First-principles data

Crystal, Case, Theory, Remark, Adsorption energy (negative if bound) [eV]
"SiMe3(NEt2) adsorbed on 4H-SiC(0001), with one OH on each top Si atom", "molecular adsorption, coverage 1.02 nm⁻²", HSE06-D3//r2SCAN+rVV10, not checked against measurements; an idealized termination, -0.63